First-principles data

## Au2 Ca1 Si2 in I4/mmm, #139, neutral vacancy on the Ca sublattice (V<sub>Ca</sub>), 25-atom supercell, elemental reference states
SOGGA results
formation energy E<sub>f</sub>: 3.74 eV

## Ge2 Ir1 Pt1 in P2<sub>1</sub>/m, #11, neutral vacancy on the Ge sublattice (V<sub>Ge</sub>) (6-fold site), 32-atom supercell, elemental reference states
PET-OMAD-S (machine-learned potential) results
formation energy E<sub>f</sub>: 2.62 eV

## S8 Sn1 Ti2 Zr1 in P2/m, #10, neutral Sn-on-Ti antisite defect (Sn<sub>Ti</sub>) (site 2 of 2), 24-atom supercell, elemental reference states
rVV10 results
formation energy E<sub>f</sub>: 3.15 eV

## RhPd4 in R-3m, neutral Pd vacancy (next to 12 Pd), 35-atom cell, Pd-rich
r2SCAN+SOC results
remark: doubtful: it includes the strain energy of another functional's geometry
formation energy E<sub>f</sub>: 1.27 eV

## Co3 Fe2 Ge1 in P-3m1, #164, neutral Co-on-Fe antisite defect (Co<sub>Fe</sub>), 36-atom supercell, elemental reference states
r2SCAN+rVV10 results
remark: doubtful: it includes the strain energy of another functional's geometry
formation energy E<sub>f</sub>: 0.58 eV

## Cl4 Cs2 I2 Tc1 in I4/mmm, #139, neutral vacancy on the Cs sublattice (V<sub>Cs</sub>), 36-atom supercell, elemental reference states
SevenNet-l3i5 (machine-learned potential) results
formation energy E<sub>f</sub>: 3.57 eV

## Pb3 S5 Zn2 in C2/m, #12, neutral Pb-on-Zn antisite defect (Pb<sub>Zn</sub>), 30-atom supercell, elemental reference states
r2SCAN meta-GGA results
formation energy E<sub>f</sub>: 0.04 eV

## Al1 La2 Rh3 in R-3m, #166, neutral Rh-on-La antisite defect (Rh<sub>La</sub>), 24-atom supercell, elemental reference states
MS-B86bl results
remark: doubtful: it includes the strain energy of another functional's geometry
formation energy E<sub>f</sub>: 2.27 eV

## ordered Ga<sub>0.125</sub>Al<sub>0.875</sub>P in P-42m, #111, neutral vacancy on the Al sublattice (V<sub>Al</sub>) (site 2 of 4), 64-atom supercell, elemental reference states
PET-OMat-S (machine-learned potential) results
formation energy E<sub>f</sub>: 5.03 eV

## Mo1 Nb1 S8 W2 in Imm2, #44, neutral Mo-on-W antisite defect (Mo<sub>W</sub>), 24-atom supercell, elemental reference states
optB88-vdW results
remark: doubtful: it includes the strain energy of another functional's geometry
formation energy E<sub>f</sub>: -0.11 eV

## Pt3 S3 Se5 Ti1 in Cm, #8, neutral S-on-Se antisite defect (S<sub>Se</sub>) (site 2 of 5), 24-atom supercell, elemental reference states
r2SCAN+D3(BJ)-ATM+SOC results
remark: doubtful: it includes the strain energy of another functional's geometry
formation energy E<sub>f</sub>: -0.18 eV

## Ga2 Sb1 Zr5 in Fmmm, #69, neutral Ga interstitial (Ga<sub>i</sub>), 32-atom supercell, elemental reference states
HSE06 hybrid DFT results
remark: doubtful: it includes the strain energy of another functional's geometry
formation energy E<sub>f</sub>: 1.18 eV